Simulation summary

When Al on Hf's site next to Al on Hf's site in HfO2 in Pca21 (charge -1, spin 1/2, about C1 symmetry, nucleus: O with 1 Al at 1.86 Å and 1 Hf at 2.20 Å, with the most spin) is calculated with hybrid DFT (HSE06) (remark: this charge is never the stable one; the electron may be partly the host's own), the ¹⁷O A-tensor eigenvalue of smallest magnitude is 64.8 MHz, the ¹⁷O principal hyperfine coupling constant (middle by magnitude) is 65.4 MHz, the largest-magnitude principal value of the ¹⁷O hyperfine tensor is -275 MHz and the core-polarisation term of the isotropic ¹⁷O HFCC is 97.2 MHz.
When an O atom (neighbours Ga at 1.79 Å (which has 4 O), Zn at 1.90 Å (4 O), Ga at 1.96 Å (5 O)) in amorphous Ga-Zn-O with Ga:Zn = 2:1 (defect-free, quenched sample 1, 1 eV broadening, energy scale calibrated to ZnO's measured peak) is calculated with LAK with a full core hole on r²SCAN geometries (remark: such values missed their lab check; a learned potential made the glass), the O K-edge absorption threshold (taken at a cross-section of 0.25 Mb) is 532.27 eV, the O K-edge absorption centroid position in the 528–548 eV window is 539.16 eV, the O K-edge XANES peak energy (peak 1 of 4) is 533.9 eV, the O K-edge photoabsorption peak location (no. 2 of 4) is 537.4 eV, the O K-edge absorption peak energy (3rd of 4 peaks) is 539.3 eV and the O K-edge XAS peak position (4th of 4 peaks) is 543.9 eV.
We ran DFT (r2SCAN) on (V_O + S) near the interface of amorphous SiO$_2$ with overlying orthorhombic Hf$_{0.5}$Zr$_{0.5}$O$_2$(100) (0.7 Å into the orthorhombic Hf0.5Zr0.5O2 from interface 1) (remark: one site in one model; a metastable level in HSE06; the defect moves or rebonds away from this site; includes a wider rearrangement of the stack; the same calculation in HSE06 missed its lab check) and found that its trap energy above the o-Hf$_{0.5}$Zr$_{0.5}$O$_2$ valence band maximum, +6/+5 transition is 2.33 eV and its trap energy above the o-Hf$_{0.5}$Zr$_{0.5}$O$_2$ valence band maximum, +5/+4 transition is 0.49 eV.
We ran PBEsol on HSE06 geometries on a defect pair of a monovacancy and interstitial F in alpha-Ge (at the measured lattice, charge 0, spin 1/2, about Cs symmetry) (remark: sensitive to the k-mesh) and found that its net unpaired spin on all fluorine atoms combined is 0.04 electrons and its net unpaired spin on all germanium atoms combined is 0.96 electrons.
When a defect pair of Ga on the Si site and Sc on the Si site in 4H-SiC (in its lowest form at each charge) is calculated with DFT (r2SCAN) (remark: the pair may not be bound; its two charges lie on unlike sites or axes; not checked against measurements), the E(-2/-1) - E$_{VBM}$ is 0.96 eV, the ∂(ε(-1/-2) − E$_{VBM}$)/∂P is 7 meV/GPa and the pressure coefficient of E$_C$ − ε(-1/-2) is -5 meV/GPa.
We ran r²SCAN with a full core hole on an O atom (neighbours Ga at 1.92 Å (which has 4 O), Zn at 1.96 Å (4 O), Zn at 2.07 Å (4 O), Zn at 2.08 Å (4 O); 2.9 Å from the defect) at an O vacancy (charge +2; the missing O was bonded to 2 In and 2 Zn; nearest metals In at 2.4 Å, Zn at 2.4 Å, In at 2.4 Å, Zn at 2.5 Å and Zn at 3.2 Å) in a-InGaZnO$_4$ (cooling rate 270 K/ps) (remark: such values missed their lab check; a learned potential made the glass) and found that its shift in the O K-edge absorption threshold with respect to the same atom without the defect is 0.33 eV and its O K-edge XAS spectral centroid relative to that of the same atom in the absence of the defect is -0.18 eV.
We ran r²SCAN ΔSCF on r²SCAN+rVV10 geometries on an N atom (bonded to 2 C and Hf; N-C 1.45 Å, N-Hf 2.00 Å) of intact adsorbed HfCp(NMe2)3 on (2×1)-reconstructed Si(100) surface with each dimer atom capped by one F (coverage 0.85 per nm²) (remark: its lab check passed, but had no case like this; partly dissociated, with a bond stretched by over 18%; at best metastable, as a reacted form is lower) and found that its N 1s binding energy (referenced to the vacuum level of the adsorbate-free surface, calibrated to one measured line) is 403.98 eV.
When a vacant oxygen site near the boundary between the Al$_2$O$_3$ overlayer and gallium-terminated GaAs(001) (0.1 Å into the amorphous Al2O3 from interface 2, the lower cation-terminated (001) face of GaAs against Al2O3, at a site bonded to 1 Al + 2 Ga) is calculated with TASK (remark: one site in one model; the same calculation in HSE06 missed its lab check), the effective correlation energy U for defect charge q = 0 is 1.79 eV and the effective correlation energy U for defect charge q = -1 is 0.37 eV.